Calculated properties

intermetallic Nb3Al (space group Pm-3n, #223), freestanding nanowire (growth direction [111], diameter 0.77 nm), 24 atoms/cell, cell formula Al6Nb18 by PBEsol on rescaled r²SCAN geometries (remark: not checked against measurements) => formation energy per atom relative to the parent bulk crystal at 0 K 1.343 eV/atom, excess energy per unit nominal surface area at 0 K 2.40 J m-2
GaMe3 adsorbed on GaN(10-10), with one F on each top Ga and one H on each top N, coverage 1.01 per nm², intact by r²SCAN+rVV10 (remark: at best metastable, as a reacted form is lower in r2SCAN+rVV10) => Bader charge on the adsorbate (net, positive for electron loss) 0.04 e, adsorption-induced change in vacuum level, ΔE_vac -0.04 eV
second transition state in the aqueous cleavage of the Si-H bond of SiH2(CH3)-H (a cluster model of hydrogen-rich SiC or SiCO) by HF2⁻, 3 further explicit waters, etchant at 1 mol/L, associative path; at this point: Si-H breaks and H transfer by B3LYP-D4/C-PCM => Si–H_LG distance (LG: leaving group) 1.775 angstrom, modulus of the imaginary frequency ω_i 477 cm⁻¹
m-HfO2, complex formed by an In-on-Hf substitution and a Nb-on-Hf substitution (In(Hf)–Nb(Hf)), total magnetization (μB): 1 for q = -1, 2 for q = -2, metastable minimum for q = -1 by HSE (remark: the pair isn't bound at some charges; such values missed their lab check) => Franck–Condon shift d_FC in charge state -1, from the geometry of charge state -2 0.91 eV, electron–phonon coupling strength (Huang–Rhys factor) in charge state -1, from the geometry of charge state -2 16, effective vibrational energy ħΩ of the charge -1 state along the -1/-2 configuration coordinate 51 meV, Franck–Condon shift d_FC in charge state -2, from the geometry of charge state -1 0.88 eV, electron–phonon coupling strength (Huang–Rhys factor) in charge state -2, from the geometry of charge state -1 16, effective vibrational energy ħΩ of the charge -2 state along the -1/-2 configuration coordinate 48 meV
clean germanium (001) surface with a 2×1 reconstruction, reaction Si2Cl6(g) → SiCl3* + SiCl3* (dissociative adsorption; the two halves go to opposite ends of two neighbouring dimers) at whichever two nearby dimer atoms give the lowest path (bare Ge and bare Ge), surface cell area 2.56 nm² by HSE06-D3(BJ)//r²SCAN+rVV10 (remark: not checked against measurements) => reaction energy from separated reactants to product -2.50 eV
breaking of the Si-O bond in a cluster model of SiO2, Si(OSiH3)F2-OSiH3, on reaction with H3PO4 in the aqueous phase, explicit solvation by 4 further H2O, 1 mol dm⁻³ etchant, by an associative mechanism by ωB97M-V/C-PCM//B3LYP-D4 (remark: this method missed its lab check) => Gibbs free energy of the reactant complex relative to the separated reactants at 25 °C 37.9 kJ/mol, free energy of the Si–O bond-forming transition state TS1 relative to the isolated reactants at 25 °C 59.9 kJ/mol, free-energy difference at 25 °C (first intermediate, an adduct, minus separated reactants) 38.0 kJ/mol, Gibbs free energy change from the separated reactants to the second intermediate, an adduct, at 25 °C 53.8 kJ/mol, free energy of the third transition state (Si-O bond breaking) with respect to the isolated reactants at 25 °C 61.1 kJ/mol, relative Gibbs energy of the post-reaction complex (25 °C, separated reactants as zero) 52.8 kJ/mol
amorphous InGaO_x (In/Ga = 1/2), O atom (bonded to 1 In and 2 Ga; 3.60 Å from the defect) at interstitial H (charge -1; as H on metal; nearest metals Ga at 1.6 Å, In at 2.5 Å, Ga at 2.7 Å, Ga at 2.8 Å and In at 3.5 Å) by r²SCAN (remark: such values missed their lab check; a learned potential made the glass; usually not the lowest form at this charge; includes a lasting rearrangement of the glass) => ¹⁷O NMR quadrupolar coupling parameter C_Q 4.81 MHz, electric-field-gradient (EFG) asymmetry η 0.86
cubic O3Y2 (space group Ia-3, #206), complex formed by a Ge-on-Y substitution and interstitial H (Ge(Y)–H(i)), charge -1, spin 1/2, on the Y site with 6 O at a mean 2.28 Å, about C1 symmetry, nucleus: O with 1 Ge at 1.93 Å and 3 Y at 2.24 to 2.41 Å, 1.93 Å from the atom with the most spin by HSE (remark: this charge is never the stable one) => ¹⁷O hyperfine coupling (A_xx + A_yy + A_zz)/3 -3.28 MHz, uniaxial hyperfine constant b of the oxygen-17 nucleus (A∥ = a + 2b) -7.90 MHz, ¹⁷O quadrupole coupling constant -2.72 MHz, EFG asymmetry (V_xx − V_yy)/V_zz 0.25, Voronoi atomic spin population ρ 0.053 electrons, s-orbital spin population in the atom's PAW sphere 0.001 electrons
amorphous phase of In-Ga-Zn-O with 4:2:3 cation stoichiometry, O atom (bonded to 1 In, 1 Ga and 1 Zn; to 1 In, 2 Ga and 1 Zn without the defect; 2.73 Å from the defect) at an O vacancy holding two H (charge 0; as two H on metals; the missing O was bonded to 1 In, 1 Ga and 2 Zn; nearest metals Ga at 1.6 Å, Zn at 1.9 Å, In at 2.5 Å, Zn at 2.7 Å and Zn at 3.4 Å) by HSE06 on r²SCAN geometries (remark: such values missed their lab check; a learned potential made the glass) => ¹⁷O NMR quadrupolar coupling parameter C_Q 4.73 MHz
HfZrO4 (space group Pc), Sc on Hf's site next to Ta on Hf's site, polar orthorhombic phase, Hf and Zr in alternate (001) planes, charge -1, spin 1/2, about C1 symmetry, nucleus: Ta with 7 O at 2.04 to 2.28 Å, part of the defect and with the most spin by DD-PBE0 on HSE06 geometries (remark: transition-metal guests' couplings missed their lab check; much of the isotropic part may be the PAW potential's error; the PAW potential made test molecules' isotropic parts too large; the orbital term is left out, and may be large; the isotropic part lacks core polarization) => A_iso(¹⁸¹Ta) -529 MHz
interstitial C atom close to the interface between SiO2 and 4H-SiC(11-20), 0.7 Å into amorphous SiO2 from interface 2, bonded to 1 C + 1 O at charge +2 and to 1 O + 2 Si at charge -2 by HSE (remark: one site in one model) => net spin moment, q = +2 0.00 Bohr magnetons, minimum bond length at the C atom (C–O bond), charge state +2 1.135 angstrom, IAO charge of the C atom, charge state +2 0.55 e
isolated Bi(ads) at step B (triangular microfacet) of Ru(0001) by transition-state theory on r²SCAN+rVV10 with PBEsol's prefactor (remark: this method missed its lab check on barriers; the slab's magnetism may be an artefact) => edge-diffusion jump rate per path along the base of the step at 25 °C 20000 s⁻¹, edge-diffusion jump rate per path along the base of the step at 100 °C 730000 s⁻¹, edge-diffusion jump rate per path along the base of the step at 250 °C 4.4e+07 s⁻¹, edge-diffusion jump rate per path along the base of the step at 400 °C 4.2e+08 s⁻¹